Within r2SCAN+rVV10, the etch step (*O)HfF3 + H2O(g) → *OH + HfF3(OH)(g) (H2O breaking the last Hf-O back bond; once the site has reacted with 2 HF; Hf in place of the reacting Si atom; the site also has a dative bond to *OH) on α-cristobalite SiO2(101) with 4.9 single silanols per nm² (1.63 nm² cell) (remark: this method missed its lab check on barriers; a higher saddle may lie on the way; a lower path may exist; the products lie above the transition state; the reference surface relaxed to a lower form; the saddle covers only part of the step) is found to have an energy barrier from the adsorbed reactants to the transition state of 1.14 eV, a TS energy relative to isolated reactants of 0.22 eV and an effective barrier (largest energy rise from an earlier to a later state along the pathway, including desorption) of 2.40 eV.